Simulation summary

Within HSE06, boron substituting for aluminum in sapphire (Al2O3) is found to have a shortest B–O bond length, q = +3 of 1.44 Å, an off-centre displacement of the B atom at charge +3 of 0.74 Å, a shortest B–O bond length, q = +2 of 1.46 Å, an off-centre displacement of the B atom at charge +2 of 0.60 Å, a shortest B–O bond length, q = +1 of 1.41 Å and an off-centre displacement of the B atom at charge +1 of 0.81 Å.
B on O's site in cubic Y2O3 in Ia-3 was studied in DD-RSH-CAM, where its shortest B–O bond length, q = +5 equals 1.47 Å, its off-centre displacement of the B atom at charge +5 equals 2.36 Å, its shortest B–O bond length, q = +4 equals 1.48 Å, its off-centre displacement of the B atom at charge +4 equals 2.77 Å, its shortest B–O bond length, q = +3 equals 1.38 Å and its off-centre displacement of the B atom at charge +3 equals 2.25 Å.
Boron substituting for oxygen in bixbyite In2O3 was studied in HSE06, where its shortest B–O bond length, q = +5 equals 1.46 Å, its off-centre displacement of the B atom at charge +5 equals 2.56 Å, its shortest B–O bond length, q = +4 equals 1.46 Å, its off-centre displacement of the B atom at charge +4 equals 2.60 Å, its shortest B–O bond length, q = +3 equals 1.47 Å and its off-centre displacement of the B atom at charge +3 equals 2.65 Å.
B on Ge's site in rutile GeO2 in P42/mnm was studied in DD-RSH-CAM (remark: this charge state isn't settled), where its shortest B–O bond length, q = +3 equals 1.41 Å, its off-centre displacement of the B atom at charge +3 equals 0.85 Å, its shortest B–O bond length, q = +2 equals 1.44 Å, its off-centre displacement of the B atom at charge +2 equals 0.79 Å, its shortest B–O bond length, q = 0 equals 1.40 Å and its off-centre displacement of the B atom at charge 0 equals 1.01 Å.
Within DD-RSH-CAM, boron substituting for tungsten in WO3 in P21/c (remark: this charge state isn't settled) is found to have a shortest B–O bond length, q = -3 of 1.34 Å and an off-centre displacement of the B atom at charge -3 of 1.10 Å.
Boron substituting for yttrium in trigonal YOF was studied in DD-RSH-CAM (remark: this charge state isn't settled), where its shortest B–O bond length, q = 0 equals 1.50 Å, its off-centre displacement of the B atom at charge 0 equals 1.03 Å, its shortest B–O bond length, q = -1 equals 1.36 Å, its off-centre displacement of the B atom at charge -1 equals 1.25 Å, its shortest B–O bond length, q = -2 equals 1.31 Å and its off-centre displacement of the B atom at charge -2 equals 0.67 Å.
Boron substituting for hafnium in HfO2 in Pca21 was studied in DD-RSH-CAM, where its shortest B–O bond length, q = -1 equals 1.36 Å and its off-centre displacement of the B atom at charge -1 equals 1.25 Å.
B on Sr's site in cubic SrTiO3 in Pm-3m was studied in DD-RSH-CAM, where its shortest B–O bond length, q = +1 equals 1.36 Å, its off-centre displacement of the B atom at charge +1 equals 1.71 Å, its shortest B–O bond length, q = 0 equals 1.36 Å and its off-centre displacement of the B atom at charge 0 equals 1.71 Å.